Calculated properties

formula; space group; functional; result; experimental value
alpha-AlAsO4; -; DFT-r2SCAN; "phonon cutoff frequency 1043 cm⁻¹; highest long-wavelength LO phonon frequency ωLO 1043 cm⁻¹; phonon band centre 466 cm⁻¹; Debye temp. (from avg. phonon frequency) 894 K; width of the largest phonon bandgap 248 cm⁻¹; zero-point vibrational energy 86.6 meV per atom"; -
Cd4TeSe3; R3m, No. 160; r2SCAN+rVV10; "phonon cutoff frequency 201 cm⁻¹; highest long-wavelength LO phonon frequency ωLO 201 cm⁻¹; phonon band centre 117 cm⁻¹; Debye temp. (from avg. phonon frequency) 224 K; width of the largest phonon bandgap 10 cm⁻¹; zero-point vibrational energy 21.8 meV per atom"; -
Mg30NiVO32; P4/mmm, No. 123; r2SCAN+U; "phonon cutoff frequency 697 cm⁻¹; highest long-wavelength LO phonon frequency ωLO 695 cm⁻¹; phonon band centre 397 cm⁻¹; Debye temp. (from avg. phonon frequency) 762 K; width of the largest phonon bandgap 0 cm⁻¹; zero-point vibrational energy 73.9 meV per atom"; -
orthorhombic CoP; -; DFT-r2SCAN; "phonon cutoff frequency 451 cm⁻¹; phonon band centre 274 cm⁻¹; Debye temp. (from avg. phonon frequency) 526 K; width of the largest phonon bandgap 0 cm⁻¹; zero-point vibrational energy 51.0 meV per atom; cV(298 K) 0.475 J g⁻¹ K⁻¹"; -
GaS; R-3m, No. 166; r2SCAN+rVV10; "phonon cutoff frequency 379 cm⁻¹; phonon band centre 222 cm⁻¹; Debye temp. (from avg. phonon frequency) 426 K; width of the largest phonon bandgap 53 cm⁻¹; zero-point vibrational energy 41.3 meV per atom; cV(298 K) 0.438 J g⁻¹ K⁻¹"; GaS (hexagonal, P63/mmc): Debye temperature = 215 K
perovskite InCrO3; -; r2SCAN+U; "phonon cutoff frequency 707 cm⁻¹; highest long-wavelength LO phonon frequency ωLO 701 cm⁻¹; phonon band centre 368 cm⁻¹; Debye temp. (from avg. phonon frequency) 706 K; width of the largest phonon bandgap 0 cm⁻¹; zero-point vibrational energy 68.5 meV per atom"; -
Bi6SeO12; R-3, No. 148; DFT-r2SCAN; "phonon cutoff frequency 669 cm⁻¹; phonon band centre 276 cm⁻¹; Debye temp. (from avg. phonon frequency) 530 K; width of the largest phonon bandgap 14 cm⁻¹; zero-point vibrational energy 51.4 meV per atom; cV(298 K) 0.260 J g⁻¹ K⁻¹"; -
NaMnSb; P4/nmm, No. 129; DFT-r2SCAN; "phonon cutoff frequency 218 cm⁻¹; highest long-wavelength LO phonon frequency ωLO 215 cm⁻¹; phonon band centre 132 cm⁻¹; Debye temp. (from avg. phonon frequency) 253 K; width of the largest phonon bandgap 0 cm⁻¹; zero-point vibrational energy 24.6 meV per atom"; -
SrAg2GeSe2S2; C2, No. 5; DFT-r2SCAN; "phonon cutoff frequency 401 cm⁻¹; highest long-wavelength LO phonon frequency ωLO 401 cm⁻¹; phonon band centre 144 cm⁻¹; Debye temp. (from avg. phonon frequency) 277 K; width of the largest phonon bandgap 72 cm⁻¹; zero-point vibrational energy 26.8 meV per atom"; -
BaZnO2; P3_121, No. 152; DFT-r2SCAN; "phonon cutoff frequency 633 cm⁻¹; highest long-wavelength LO phonon frequency ωLO 629 cm⁻¹; phonon band centre 245 cm⁻¹; Debye temp. (from avg. phonon frequency) 470 K; width of the largest phonon bandgap 124 cm⁻¹; zero-point vibrational energy 45.6 meV per atom"; -
NiCr2GeO6; R3, No. 146; r2SCAN+U; "phonon cutoff frequency 715 cm⁻¹; highest long-wavelength LO phonon frequency ωLO 699 cm⁻¹; phonon band centre 416 cm⁻¹; Debye temp. (from avg. phonon frequency) 798 K; width of the largest phonon bandgap 19 cm⁻¹; zero-point vibrational energy 77.3 meV per atom"; -
Y2Cu2O2TeS; P4mm, No. 99; DFT-r2SCAN; "phonon cutoff frequency 594 cm⁻¹; highest long-wavelength LO phonon frequency ωLO 572 cm⁻¹; phonon band centre 216 cm⁻¹; Debye temp. (from avg. phonon frequency) 414 K; width of the largest phonon bandgap 51 cm⁻¹; zero-point vibrational energy 40.1 meV per atom"; -